RPBE at r2SCAN's lattice run on Si, In–B defect pair (InSi–BSi), charge 0, C3v symmetry, local vibrational mode: the only one, 2-fold degenerate (remark: the structure may be metastable in r2SCAN; the ground state's spin is unsure) finished: harmonic wavenumber (64-site cell, one k-point) = 672 cm-1
RPBE at r2SCAN's lattice run on quartz (SiO2) (P3221, #154), N–As defect pair (NO–AsSi), charge +1, C1 symmetry, local vibrational mode: the only one, an asymmetric Si-N-As stretch, in a phonon gap (remark: its lab check passed, but had no case like this) finished: harmonic wavenumber = 896 cm-1